Simulation summary

Within r2SCAN meta-GGA, N₂ as a molecular interstitial in a low-density model of amorphous InGaZnO₄ at 4.75 g/cm³ (charge 0, as an N2 molecule, with N bonded to no metal, and N bonded to Zn at 2.37 Å) (remark: a learned potential made the glass) is found to have an internuclear separation of the bonded N–N pair of 1.092 Å, a highest local vibrational mode frequency of the defect (harmonic, frozen host) of 2421 cm⁻¹ and an average Bader charge of those N atoms of 0.00 e.
A Hf atom (bonded to 4 N, and to 2 O of the surface) of intact adsorbed Hf(NMe2)4 on (1̄11)-oriented monoclinic HfO₂ after surface hydroxylation (2.3 × 10¹⁴ terminal and 2.3 × 10¹⁴ bridging OH groups/cm²) (coverage = 0.76/nm2) was studied in r²SCAN ΔSCF on r²SCAN+rVV10 geometries (remark: its lab check passed, but had no case like this; at best metastable, as a reacted form is lower; less sure for a transition metal in a compound), where its XPS chemical shift of Hf 4f7/2 from the substrate component equals -0.38 eV, its Hf 4f7/2 XPS shift due to initial-state effects, measured from the substrate's own peak equals -0.26 eV and its final-state (screening) contribution to the Hf 4f7/2 binding energy shift from the substrate line equals -0.12 eV.